Simulation summary

Al2BP2As [P3m1], (11-20) surface, 3.7 Å film
functional: PBEsol
VBM depth below vacuum: 5.65 eV

SiBiTe3, freestanding sheet
functional: sX-LDA
VBM depth below vacuum: 5.80 eV

GeO2 [C2/m, No. 12], (110) surface plane, 11.3 Å slab
functional: PBEsol
VBM depth below vacuum: 7.16 eV

NbTaSnO6 [Cm, No. 8], (010) surface plane, 7.7 Å slab
functional: WC
VBM depth below vacuum: 6.30 eV